Compound	Case	Functional	Remark	+1/0 trap level above the valence band edge of 4H-SiC [eV]
C-site vacancy in the interface region of SiO2 on a 4H-SiC(1-100) substrate	0.2 Å into 4H-SiC from interface 1, site bonded to 1 O + 3 Si	TASK	one site in one model; the defect moves or rebonds away from this site; its rebonding leaves an atom further out short of a bond; the same calculation in HSE06 missed its lab check	1.12